crystal  space group  system  functional  remark  result
ordered Cr2In0.5Al0.5C  P-6m2, no. 187  -  GGA-PBEsol  -  lattice constant a 2.873 Å; lattice constant c 12.84 Å; density 6.766 g/cm³; mean distance to the nearest neighbour 2.148 Å; shortest distance between two atoms 1.947 Å
CaPtZnAl2  I4mm  -  r²SCAN  -  lattice constant a 4.164 Å; lattice constant c 11.00 Å
InCuNi4  F-43m, no. 216  -  r²SCAN  not the ground state; doubtful  lattice constant a 6.664 Å
Cs2KInBr4  P2/m  -  GGA-PBEsol  -  lattice constant a 8.387 Å; lattice constant b 4.841 Å; lattice constant c 8.395 Å
PtSn3S4Se4  Pm, no. 6  Bi_Sn (next to 3 S and 3 Se), 1 of 6 replaced  r²SCAN+D3(BJ)  -  lattice constant a 6.453 Å; lattice constant b 3.735 Å; lattice constant c 12.07 Å; mean distance from the doped site to its 6 nearest neighbours 2.756 Å; change in volume per atom 2.182 %
WC-type NbN  P-6m2, no. 187  Sb_Nb, 1 of 18 replaced  r²SCAN  -  lattice constant a 2.958 Å; lattice constant c 2.901 Å; mean distance from the doped site to its 6 nearest neighbours 2.386 Å; change in volume per atom 1.239 %
Ti2ZrN  Cmmm, no. 65  Hf_Ti, 1 of 18 replaced  r²SCAN  -  lattice constant a 4.673 Å; lattice constant b 8.535 Å; lattice constant c 3.066 Å; mean distance from the doped site to its 2 nearest neighbours 2.150 Å; change in volume per atom 0.960 %
MgLaNO  Pca21  -  HSE  -  lattice constant a 5.769 Å; lattice constant b 8.090 Å; lattice constant c 5.371 Å; density 5.120 g/cm³; mean distance to the nearest neighbour 2.115 Å; shortest distance between two atoms 1.961 Å
Pt7Mn  I4/mmm, no. 139  -  r²SCAN  -  lattice constant a 5.553 Å; lattice constant c 7.871 Å
Ga2NP  Cm  -  r²SCAN  -  lattice constant a 18.21 Å; lattice constant b 3.510 Å; lattice constant c 5.780 Å
HfTiNi2Si2  R3m  -  r²SCAN  -  lattice constant a 3.991 Å; lattice constant c 19.63 Å; density 7.357 g/cm³; mean distance to the nearest neighbour 2.396 Å; shortest distance between two atoms 2.358 Å
Ga3In4As7  Cm, no. 8  -  r²SCAN  -  lattice constant a 18.21 Å; lattice constant b 4.181 Å; lattice constant c 10.26 Å
VW4CrN6  P3m1  Ni substituting for Cr, 1 in 4  GGA-PBEsol  doubtful  lattice constant a 2.815 Å; lattice constant c 16.68 Å; change in volume per atom 0.899 %
CaRbBrI2  P2_1/m, no. 11  Se_Br, 1 of 6 replaced  HSE  -  lattice constant a 9.531 Å; lattice constant b 4.701 Å; lattice constant c 9.992 Å; mean distance from the doped site to its nearest neighbour 2.829 Å; change in volume per atom 1.046 %
GaAgTe2  I-42d, no. 122  Mo_Ag, 1 of 8 replaced  r²SCAN  -  lattice constant a 6.334 Å; lattice constant c 12.28 Å; mean distance from the doped site to its 4 nearest neighbours 2.622 Å; change in volume per atom 0.253 %
Nd2Sn2O7  Fd-3m  S substituting for O (next to 4 Nd), 1 in 28  GGA-PBEsol  -  lattice constant a 10.63 Å; mean distance from the doped site to its 4 nearest neighbours 2.482 Å; change in volume per atom 2.505 %